PBEsol run on PtAl2 in Fm-3m, fluorite-type structure, in uniaxial strain normal to (100), lateral lattice held (remark: not checked against measurements; in r2SCAN an instability sets in before the peak) finished: theoretical strength in uniaxial strain, taken at the first true-stress peak = 31.4 GPa, engineering strain corresponding to the ideal tensile strength = 45 %
PBEsol run on NiSi in Pnma, MnP-type structure, axes b < a < c, in uniaxial strain normal to (001), lateral lattice held (remark: not checked against measurements; the structure may change to another form before the highest stress; not well converged with the k-mesh, so an early peak may not be real; in r2SCAN an instability sets in before the peak) finished: theoretical strength in uniaxial strain, taken at the first true-stress peak = 32.1 GPa, engineering strain corresponding to the ideal tensile strength = 34.3 %